rev-vdW-DF2 predicts that 2,2,6,6-tetramethyl-3,5-heptanedione (enol) adsorbed on Mo(110), with half a layer of O in threefold hollows (2×1) (coverage 0.55 per nm², reacted: split into C11H19O2 (on Mo) and H (on O), 1 O-H bond opened) (remark: not checked against measurements; other products may be lower) has an adsorption energy with surface reaction, referenced to the gas-phase molecule (exothermic negative) of -1.67 eV.
DFT-HSE06 gives O-deficient site (V_O) with added S close to the a-Al₂O₃/a-InGaZnO₄ interface (at a depth of 0.2 Å in amorphous InGaZnO₄ from interface 1) (remark: one site in one model; a metastable level; this method missed its lab check) a (+3/+2) charge transition level above the a-InGaZnO₄ VBM of 1.26 eV and a (+1/0) charge transition level above the a-InGaZnO₄ VBM of 1.60 eV.
harmonic transition-state theory on r²SCAN+rVV10//rev-vdW-DF2 predicts that WO(OH)Cl₂* → WO₂Cl₂* + H* on W(110) (remark: the same calculation in rev-vdW-DF2 missed its lab check on barriers; a pose with a barely broken bond is lower) has a lg(k_rev/s⁻¹) at 300 °C, site-normalised, unit coverages of 0.8.
DFT-HSE06 gives a pair of nitrogen atoms replacing neighboring sulfur atoms on opposite faces of a free-standing 2H-phase WS₂ monolayer (remark: a lower bound, as the guest's own compounds aren't counted; not checked against measurements) a formation energy in charge state 0, W-rich conditions, with N in equilibrium with N₂ gas of 1.11 eV and a formation energy in charge state 0, S-rich conditions, with N in equilibrium with N₂ gas of 3.85 eV.
r²SCAN+rVV10 predicts that the etch step SF4(g) → F (on 1 Al) + SF3 (near the surface, with no covalent bond to it), where the SF3 is held as a cation (SF4 breaking its S-F bond) on clean (0001) face of α-phase Al₂O₃ (supercell cross-section 1.37 nm²) has a dipole change Δμ per cell along the outward surface normal (adsorbed-product state minus starting surface) of -0.32 e Å.
r²SCAN+rVV10 gives PH₃ on non-crystalline SiO₂ with 4.1 F per nm² (intact molecule, surface coverage 0.69 nm^-2) (remark: not checked against measurements; one small patch, and a learned potential made the glass; the surface is metastable, as it has a lower form) an adsorption energy, defined as E(adsorbate/surface) − E(surface) − E(free adsorbate) of -0.28 eV.
HSE06 on r²SCAN geometries predicts that an O atom (bonded to 3 In and 1 Ga at 1.86 to 2.45 Å) in amorphous InGaZnO4 (cooled at 270 K/ps) (defect-free, quenched sample 1) (remark: such values missed their lab check; a learned potential made the glass) has a ¹⁷O quadrupole coupling constant (C_Q) of 3.43 MHz.
ωB97M-V/C-PCM//B3LYP-D4 gives the wet-etch reaction in which aqueous F⁻ breaks the Si-Si bond of silicon modeled as a SiHF₂-SiH₃ cluster (plus 3 explicit H2O, etchant conc. 1 M, proceeding associatively) (remark: this method missed its lab check) a free energy of the third intermediate, with the bond cleaved and a new group attached to the centre, with respect to the isolated reactants at 25 °C of 20.7 kJ mol⁻¹ and a G_rel of the product complex (25 °C, reference: infinitely separated reactants) of -140.6 kJ mol⁻¹.
DFT-r2SCAN predicts that an O atom (bonded to 3 In and 1 Ga at 1.89 to 2.31 Å) in In-Ga-Zn oxide (amorphous, 10:1:1 metal atomic ratio) (pristine, quenched model 3) (remark: such values missed their lab check; a learned potential made the glass; the sign means little, as η is near 1) has a ¹⁷O quadrupole coupling constant (C_Q) of -2.19 MHz and an asymmetry parameter η of the electric field gradient tensor of 0.96.
r²SCAN+rVV10 predicts that one triplet O2 molecule in BPSG dielectric containing three boron and two phosphorus atoms per 14 silicon atoms (represented by Si₂₈B₆P₄O₇₅) (at one cell's bottleneck, in a ring of 5 Si, 1 B, 1 P and 7 O atoms, centred 2.21 Å from the nearest atom of the undisturbed glass, closest contact O to B 2.46 Å, at the transition state) (remark: the glass is a bond-switching model; the search can miss sites where the gas takes an electron or reacts) has a sum of the net Bader charges of the molecule's atoms of -0.03 e, a spin moment on the molecule normalized to the free-molecule value of 0.98, a bond length of the molecule of 1.225 Å, a displacement of the most displaced atom of the amorphous host of 0.44 Å and a strain energy of the glass network of 0.23 eV.
r²SCAN+rVV10 gives the polar Pca2₁ phase of HfO₂ with 6.25 cat.% Sc and 6.25 cat.% Nb (zero pressure, one Hf₂₈Sc₂Nb₂O₆₄ SQS) a cell volume normalised by the number of cation sites of 32.92 Å³ and a mean polar displacement of the anions from their fluorite sites of 0.285 Å.
ωB97M-V/SMD//B3LYP-D4 gives neutral Si–N hydrolysis of Si(NH₂)₃-NHSiH₃ (Si3N4 cluster model) in water (in neat water with 3 additional explicit waters, associative route) (remark: this method missed its lab check) an electronic energy of adduct INT3 minus the sum of the electronic energies of the isolated reactants of -43.4 kJ mol⁻¹, an electronic energy of the fourth transition state (Si–N bond breaking) with respect to the isolated reactants of -29.6 kJ mol⁻¹ and an electronic energy of the post-reactive complex measured from the reactants at infinite separation of -94.3 kJ mol⁻¹.
DFT-HSE06 predicts that F_O in the Ti₃AlC(001)/a-HfO₂/Ti₃AlC(001) stack (1.8 Å from the outermost atomic plane of the electrode at interface 1, coordinated by 1 Al and 2 Hf, 7.2×10¹³ cm⁻²) (remark: one site in one model; includes a wider rearrangement of the stack; run without spin; only its sign was checked against measurements) has a shift in electron barrier height (positive if the EWF increases) of -0.09 eV.
RPBE on rescaled PBEsol geometries predicts that a free-standing 3.99 nm thick (110) film of CoAl in Pm-3m (20 atomic layers) has a g(EF), electronic density of states per atom at the Fermi level of 0.394 states/(eV atom).
r²SCAN+rVV10 gives wurtzite-type GaN with magnesium substituted on 33.3% and niobium on 16.7% of the cation sites (zero pressure, one Ga₂₄Mg₁₆Nb₈N₄₈ SQS) an average Z*_Born(N) for directions perpendicular to c of -2.68 e and a mean transverse (Born) effective charge Z*T of N for displacement and polarization along c of -2.85 e.
rev-vdW-DF2 predicts that the band of the antisymmetric Si-H stretch of SiH3 bonded to Si (4 modes per cell) at the reacting site after the step Si2H6(g) → SiH3* + SiH3* (at an adatom and the nearest rest atom (bare Si and bare Si)) on clean Si(111)-2×2 with adatoms (1.5 nm² cell) (remark: the product may have lower forms) has a mean harmonic wavenumber weighted by IR intensity of 2136 1/cm.
DFT-HSE06 gives Lu2Ni2Al in Immm (r2SCAN structure, axes a < b < c) a specific Sharvin conductance, (001) plane of 0.510 ×10¹⁵ S/m², a specific Sharvin conductance, (100) plane of 0.658 ×10¹⁵ S/m², a specific Sharvin conductance, (010) plane of 0.328 ×10¹⁵ S/m², a specific Sharvin conductance, (110) plane of 0.579 ×10¹⁵ S/m², a specific Sharvin conductance, (101) plane of 0.674 ×10¹⁵ S/m² and a specific Sharvin conductance, (011) plane of 0.392 ×10¹⁵ S/m².
BEEF-vdW on rev-vdW-DF2 geometries predicts that an ordered monolayer of the phosphonic acid C10H6F17O3P (R-PO(OH)2 → RPO3H* + ½ H2, R = 1H,1H,2H,2H-perfluorodecyl) on bare TiN(100) (3.74 molecules per nm², 2 per cell) (remark: this kind of calculation missed its lab check; such changes were mostly too negative) has a change in work function after coating (Δφ) of 1.83 eV.
RPBE//rev-vdW-DF2 gives the reaction AlCpCl* → AlCl* + (Cp)* on Al/Rh-terminated RhAl(110) a reaction barrier measured from the adsorbed reactant of 0.20 eV.
B3LYP-D4/C-PCM gives the third transition state in the aqueous cleavage of the Ge-Si bond of Ge(SiH3)F2-SiH3 (a cluster model of SiGe) by F⁻ (3 further explicit waters, etchant at 1 mol/L, associative path; at this point: Ge-Si breaks) a Ge-Si bond distance (bond to the leaving group) of 3.444 Å and a magnitude of the unstable-mode frequency of 67 1/cm.
DFT-r2SCAN predicts that a Ga atom (with a share of the trapped electrons; neighbours O at 1.88, 1.97 and 2.02 Å; H at 1.71 Å; nearest metal In at 2.59 Å; 1.71 Å from the defect) at an O vacancy holding one H (charge -1; as H on metal; the missing O was bonded to 3 Ga; nearest metals Ga at 1.8 Å, Ga at 1.9 Å, Ga at 2.2 Å, Ga at 3.3 Å and Ga at 3.9 Å) in amorphous In-Ga oxide (In:Ga = 1:5) (remark: a learned potential made the glass; metals trap two of the electrons, and in HSE06 such forms are almost never as stable as charge +1) has a change in atomic-sphere s occupancy Δns (same atom, with the defect minus without) of 0.05.
DFT-HSE06 predicts that titanium-site arsenic (As_Ti) in tetragonal perovskite BaO₃Ti (remark: the perfect host is probably unstable at 0 K; this method missed its lab check) has a highest stable charge state of 1 e and a lowest stable net charge of -1 e.
DFT (LDA) gives antipolar orthorhombic (Pbca) ZrO2 with Y on 6.25% of the cation sites and Ta on 6.25% of the cation sites (clamped to the polar phase's (001) plane at 0% biaxial strain, in its own lowest orientation, one quasi-random Zr28Y2Ta2O64 cell) (remark: not checked against measurements) a calculated band gap (counting any defect levels) of 3.64 eV.
r²SCAN + harmonic transition-state theory gives a Si dangling bond (backed by two Si and one O) near the interface of HfO2/SiO2 on Si(001) (0.6 Å into the Si from interface 1, the upper (001) face of Si against SiO2, total charge 0, reaction: Si-H + HF → Si-F + H2) (remark: one path at one site in one model; only H's modes are counted; no tunnelling; not checked against measurements) a KIE (kH/kD) of the forward reaction at 125 °C of 2.1, a KIE (kH/kD) of the forward reaction at 400 °C of 1.7, a hydrogen-to-deuterium isotope effect on the backward reaction rate at 125 °C of 1.3 and a hydrogen-to-deuterium isotope effect on the backward reaction rate at 400 °C of 1.6.
optB88-vdW//rev-vdW-DF2 predicts that the reaction CN* → C* + N* on Si-terminated MnP-type RhSi(011) (axes b < a < c) (remark: not checked against measurements) has a reaction energy for separately adsorbed reactants and products of 2.01 eV.
PBE0-D3(BJ)/SMD//B3LYP-D4 predicts that the aqueous reaction HF + SiF2(NH2)(NHSiH3) → SiH3(NH2) + SiF3(NH2) (undissociated molecules at 1 mol/L in pure water, no explicit solvent) (remark: checked against only a few measurements; the continuum hydrates HF too weakly) has a free-energy change ΔG from reactants to products at 25 °C of -54.3 kJ mol⁻¹.
rev-vdW-DF2 on r²SCAN+rVV10 geometries gives the reaction Si-N + H2S → Si-SH + H-N of one molecule with one Si-N bond in hydrogenated amorphous silicon nitride (SiN:H) with 20% H (modelled as Si44N62H26) (at one 1.79 Å bond picked for a low transition state, with the attacked Si bonded to 1 H and 3 N, and the leaving N to 1 H and 2 Si at angles of 119° and 126° to the bond) (remark: the same calculation in r2SCAN+rVV10 missed its lab check on reaction energies; the glass is a bond-switching model; includes a lasting rearrangement of the glass) a ΔrE relative to the infinitely separated molecule and glass, negative if exoergic of -0.20 eV.
r²SCAN+rVV10 predicts that the 5-cation-layer unsupported (011) slab of polar Pmn2_1 HfO₂ (orientation referred to a 3.4 Å × 5.1 Å × 3.8 Å cell, in-plane strain εxx = εyy = +1.5%, uncovered faces) (remark: not checked against measurements; includes the effect of the field from its faces' net charge) has an excess stress per surface in the direction of the 6.91 Å cell edge (positive values tensile) of -0.55 N/m, a surface excess stress per side of the slab, at right angles to the 6.91 Å cell axis (negative if compressive) of -1.64 N/m and an excess shear stress abs(σ12) per slab surface (axis 1 along the 6.91 Å lattice vector) of 0.00 N/m.
binary-encounter-Bethe (BEB) theory on Hartree-Fock orbitals with an ωB97M-V threshold predicts that gaseous VCl3(NCO) (name: trichloro(isocyanato)vanadium) (remark: not checked against measurements; Hartree-Fock's electronic state may differ from DFT's) has a rate coefficient for ionization by electron impact (Maxwell–Boltzmann distribution, k_BT_e = 2 eV) of 1.8e-16 m³/s, a rate coefficient for ionization by electron impact (Maxwell–Boltzmann distribution, k_BT_e = 3 eV) of 1.8e-15 m³/s, a rate coefficient for ionization by electron impact (Maxwell–Boltzmann distribution, k_BT_e = 5 eV) of 1.5e-14 m³/s and a rate coefficient for ionization by electron impact (Maxwell–Boltzmann distribution, k_BT_e = 10 eV) of 9e-14 m³/s.
DFT-r2SCAN predicts that interstitial Cu in WSi2 in I4/mmm (remark: not checked against measurements; may not be converged with the cell's size) has a dissolution energy of Cu, referenced to bulk Cu of 3.46 eV.
ωB97X-D3(BJ) gives gaseous NClBr⁺ (singlet, cation of: bromochloronitrogen) an interatomic distance d(N-Cl) of 1.589 Å, an interatomic distance d(N-Br) of 1.750 Å and an angle between the N–Br and N–Cl bonds of 118 deg.
r²SCAN+rVV10 gives the reaction Ru(chd)(CO)3 → Ru(chd)(CO)3* (between the inhibitors; Ru(chd)(CO)3 = tricarbonyl(1,3-cyclohexadiene)ruthenium) at a full inhibitor layer of butanal (bound by butanal → C4H7O* + ½ H2; 3.8 per nm²), less one molecule per cell, on bare ruthenium(0001) (simulation cell cross-section 1.57 nm²) (remark: not checked against measurements; the inhibitors move aside, over an unknown barrier) a final-state energy with products adsorbed, relative to reactants at infinite separation of -3.29 eV.